DFT results

crystal & space group & functional & remark & highest polar LO phonon frequency [cm⁻¹] \\
\hline
ordered Cd$_{0.5}$Zn$_{0.5}$Te & Cm, monoclinic & r2SCAN and r2SCAN+rVV10 & - & 193 \\
triclinic Sr$_2$V$_2$O$_7$ & - & r2SCAN & - & 970 \\
rhodonite (MnSiO$_3$) & - & r2SCAN+U and HSE06 & - & 1152 \\
Ag3Ni2F7 & I4/mmm & r2SCAN+U and HSE06 & - & 557 \\
MgAs$_4$ & P4$_1$2$_1$2, tetragonal & r2SCAN & - & 300 \\
Ca$_6$HfO$_8$ & Fm$\bar{3}$m, cubic & r2SCAN & - & 588 \\
K2HfF6 & C2/c & r2SCAN & - & 549 \\
PbTiO$_3$ & P2/c, monoclinic & r2SCAN & - & 915 \\
Lu$_2$Cu$_2$O$_5$ & Pna2$_1$, orthorhombic & r2SCAN and HSE06 & - & 648 \\
AlVO4 & C2/m & r2SCAN & - & 1077 \\
Gd$_2$ZnO$_4$ & C2/m, monoclinic & r2SCAN and HSE06 & - & 740 \\
CuGa3As2Te2 & P-4m2 & r2SCAN and r2SCAN+rVV10 & - & 271 \\
BaMgNiF$_6$ & P$\bar{3}$1c, trigonal & r2SCAN+U and HSE06 & - & 533 \\
PbIn$_2$S$_4$ & Pnma, orthorhombic & r2SCAN & - & 322 \\
ZnInAlSe$_4$ & I$\bar{4}$, tetragonal & r2SCAN and r2SCAN+rVV10 & - & 385 \\
KAlH$_4$P$_4$O$_{14}$ & P$\bar{1}$, triclinic & r2SCAN and r2SCAN+rVV10 & - & 3038 \\
Ca$_3$Ta$_4$O$_{12}$F$_2$ & R$\bar{3}$m, rhombohedral & r2SCAN & has imaginary modes & 787 \\
FeHfF$_6$ & Immm, orthorhombic & PBEsol+U & - & 613 \\
Ca$_2$Mn$_2$Si$_4$O$_{11}$(OH)$_4$·2H$_2$O & C2, monoclinic & r2SCAN+U and HSE06 & - & 3757 \\
C$_3$H$_5$NO$_2$SZn & P2$_1$2$_1$2$_1$, orthorhombic & r2SCAN and r2SCAN+rVV10 & - & 3539 \\
matlockite-type NdOCl & - & r2SCAN & - & 552 \\
BaSrSeS & R3m, rhombohedral & r2SCAN and r2SCAN+rVV10 & - & 253 \\
KMnP & P4/nmm & r2SCAN and HSE06 & - & 319 \\
SrGd2Al2O7 & I4/mmm & r2SCAN and HSE06 & - & 786 \\